Simulation summary

WC gives ZnWO₄ (zinc tungsten oxide) (C2) a theoretical E_gap of 1.23 eV. GW (G₀W₀@r2SCAN) predicts that ordered In₀.₃₇₅Ga₀.₅Al₀.₁₂₅N (Pm) has a theoretical E_gap of 1.74 eV.